Simulation summary

## La2Mg3Ag4 (No. 64)
r2SCAN results
shortest Mg–Ag distance: 2.74 Å
shortest La–Ag distance: 3.19 Å

## ScZr2Ni3 (No. 123)
r2SCAN results
shortest Zr–Ni distance: 2.72 Å
shortest Sc–Ni distance: 2.79 Å

## K2NiRh2O6 (No. 12)
r2SCAN+U results
shortest Rh–O distance: 2.00 Å
shortest Ni–O distance: 2.05 Å
shortest K–O distance: 2.66 Å

## C13H14BrNO3S (No. 2)
r2SCAN+rVV10 results
shortest H–N distance: 1.03 Å
shortest C–H distance: 1.08 Å
closest C–C contact distance: 1.39 Å
shortest O–S distance: 1.46 Å
shortest C–Br distance: 1.90 Å

## V2CrFe (P4/mmm)
r2SCAN results
shortest V–Fe distance: 2.54 Å
shortest V–Cr distance: 2.55 Å

## La2IBr2 (No. 12)
r2SCAN+rVV10 results
shortest La–Br distance: 3.03 Å
shortest La–I distance: 3.26 Å

## BaFeCoAs2 (No. 119)
r2SCAN results
shortest Co–As distance: 2.40 Å
shortest Fe–As distance: 2.40 Å
shortest Ba–As distance: 3.42 Å

## PbPa2O7 (No. 166)
r2SCAN results
shortest Pa–O distance: 2.09 Å
shortest Pb–O distance: 2.30 Å

## Fr2PtH4 (No. 139)
r2SCAN+rVV10 results
shortest Pt–H distance: 1.65 Å
shortest Fr–H distance: 3.17 Å

## Cs2CeGdS4 (No. 164)
r2SCAN+rVV10 results
shortest Gd–S distance: 2.81 Å
shortest Ce–S distance: 2.86 Å
shortest Cs–S distance: 3.48 Å

## BaAg2Zn (No. 160)
r2SCAN results
shortest Ag–Zn distance: 2.71 Å
closest Ag–Ag contact distance: 2.78 Å
shortest Ba–Ag distance: 3.30 Å

## C19H15N3O3 (P-1)
r2SCAN+rVV10 results
shortest H–N distance: 1.02 Å
shortest C–H distance: 1.08 Å
shortest C–N distance: 1.15 Å
shortest C–O distance: 1.23 Å
shortest O–N distance: 1.23 Å
closest C–C contact distance: 1.35 Å

## Li3NpSb2Se6 (No. 12)
r2SCAN results
shortest Li–Se distance: 2.71 Å
shortest Sb–Se distance: 2.88 Å
shortest Np–Se distance: 2.94 Å

## Zr2As2SeS (No. 44)
r2SCAN results
closest As–As contact distance: 2.46 Å
shortest Zr–S distance: 2.64 Å
shortest Zr–Se distance: 2.70 Å

## Y2Sb (No. 139)
r2SCAN+rVV10 results
shortest Y–Sb distance: 3.11 Å
closest Y–Y contact distance: 3.14 Å

## RbAcSn2Br8 (No. 2)
r2SCAN+rVV10 results
shortest Sn–Br distance: 2.69 Å
shortest Ac–Br distance: 3.01 Å
shortest Rb–Br distance: 3.31 Å